Simulation summary

Within r2SCAN+U, Mo4O11 (Pc) is found to have a mass density of 4.03 g/cc and an energy relative to the most stable decomposition products of 4 meV atom⁻¹.
Sc7Ge2Te2 (Imm2) was studied in r2SCAN, where its mass density equals 4.81 g/cc, its energy relative to the most stable decomposition products equals 41 meV atom⁻¹, its E_coh equals 4.59 eV/atom and its DOS(EF) equals 0.57 per eV per atom.
Within r2SCAN, Al2Pt2La (I4/mmm, No. 139) is found to have a mass density of 9.86 g/cc, an energy relative to the most stable decomposition products of -34 meV atom⁻¹, an E_coh of 5.70 eV/atom and a DOS(EF) of 0.62 per eV per atom.
In the lab, SrHfO3 (orthorhombic perovskite, Pnma) shows a density of 7.6 g/cm³. Within r2SCAN+rVV10, tetragonal strontium hafnate (I4/mcm, No. 140) is found to have a mass density of 7.69 g/cc, an energy relative to the most stable decomposition products of 7 meV atom⁻¹ and an E_coh of 7.14 eV/atom.
Within r2SCAN, La4As3 (I-43d, No. 220) is found to have a mass density of 6.60 g/cc, an energy relative to the most stable decomposition products of 40 meV atom⁻¹, an E_coh of 5.01 eV/atom and a DOS(EF) of 1.10 per eV per atom.
Within PBEsol, Cr7Ti6 (R-3m, No. 166) is found to have a mass density of 6.15 g/cc, an energy relative to the most stable decomposition products of 58 meV atom⁻¹ and a DOS(EF) of 0.96 per eV per atom.
MgSr2H6 (P-3m1, No. 164) was studied in r2SCAN, where its mass density equals 3.15 g/cc, its energy relative to the most stable decomposition products equals 5 meV atom⁻¹ and its E_coh equals 2.69 eV/atom.
AlGa24In7N32 (P-43m, No. 215) was studied in r2SCANh, where its mass density equals 6.33 g/cc and its energy relative to the most stable decomposition products equals 53 meV atom⁻¹.
Within r2SCAN, VFe2Be (Fm-3m) is found to have a mass density of 6.98 g/cc, an energy relative to the most stable decomposition products of 135 meV atom⁻¹, an E_coh of 4.49 eV/atom and a DOS(EF) of 0.71 per eV per atom.
Within r2SCAN+rVV10, ZnMgK2F6 (Fm-3m, No. 225) is found to have a mass density of 3.68 g/cc, an energy relative to the most stable decomposition products of 1 meV atom⁻¹ and an E_coh of 4.30 eV/atom.
Si2Te (Cmcm, No. 63) was studied in optB86b-vdW, where its mass density equals 3.95 g/cc, its energy relative to the most stable decomposition products equals 45 meV atom⁻¹ and its DOS(EF) equals 0.16 per eV per atom.
Within r2SCAN, RuVP (Pnma, No. 62) (spin polarization neglected) is found to have a mass density of 7.85 g/cc, an E_coh of 5.52 eV/atom and a DOS(EF) of 0.371 per eV per atom.